Q: What does r2SCANh give for RbNaLaTaO5 (#129)?
A: The calculated direct gap E_g^dir is 5.06 eV, the calculated band gap with SOC is 4.99 eV, the ρ is 5.98 g/cm3 and the energy above the convex hull of competing phases is -44 meV per atom.

Q: What does PBEsol+DMFT at 600 K with a fixed double counting, paramagnetic give for FeRu3 (P63/mmc)?
A: The energy gap from paramagnetic DMFT is 0.0 eV, the correlation-induced mass enhancement calculated with DMFT is 1.39, the Sommerfeld coefficient γ per formula unit from DMFT is 10.9 mJ/(mol K²), the largest DMFT instantaneous local moment m_inst along the spin quantisation axis is 2.00 μB and the maximum single-axis long-lived local moment of the paramagnetic phase from DMFT is 0.53 μB.

Task: estimate the r2SCANh result for CuOsO3 (#98).
Answer: E_f -0.7 eV/atom

Q: What does r2SCAN+rVV10 give for Zn2ZrTiTe6 (#164)?
A: The cell volume per atom is 29 Å3/atom.